HSE06-D3(BJ)//r2SCAN+rVV10 gives the etch step (*Si)2(*SiCl)Si• + Cl2(g) → (*Si)2(*SiCl)SiCl + Cl(g) (the dangling bond taking Cl from Cl2) on Cl-terminated Si(100)-(2×1) (one Cl per dimer atom) (1.18 nm² cell) (remark: not checked against measurements; without the halogen atom's spin-orbit coupling) an adsorption energy ΔE_ads of the unreacted species (more negative = more strongly bound) of -0.33 eV and a reaction energy from separated reactants to separated products of -1.59 eV. rev-vdW-DF2//r2SCAN+rVV10 predicts that the reaction O-SiH(NMe2)2* + tBuOH → O-SiH(NMe2)(OtBu)* + HNMe2 (co-reactant's ligand exchange; following O-H* + SiH(NMe2)3 → O-SiH(NMe2)2* + HNMe2; the grafted Si is bonded to one O of the surface) on α-cristobalite SiO2(101) with a single-silanol density of 4.9 nm⁻² (1.63 nm² cell) (remark: not checked against measurements) has a binding energy of the reactant to the surface (negative if bound) of -0.82 eV, a reaction energy from separated reactants to separated products of -0.37 eV, a reaction energy ΔE at the best site sampled, with reactants and products at infinite separation of -0.56 eV, an energy of the adsorbed products relative to the separated reactants, prior to desorption of -0.73 eV and a ΔE_des (gaseous product) of 0.36 eV. HSE06-D3(BJ)//r2SCAN+rVV10 with a CCSD(T) cluster correction gives the etch step (*Ge)GeH2(OH) + HCl(g) → *GeH + GeH2Cl(OH)(g) (HCl breaking the last Ge-Ge back bond) on Ge(111) with a monolayer of H (one on each outermost Ge atom) (1.25 nm² cell) (remark: not checked against measurements) an adsorption energy ΔE_ads of the unreacted species (more negative = more strongly bound) of -0.35 eV, a reaction energy from separated reactants to separated products of -0.08 eV, a ΔE (separated reactants → adsorbed products) of -0.37 eV and an E_des of the gaseous product of 0.29 eV.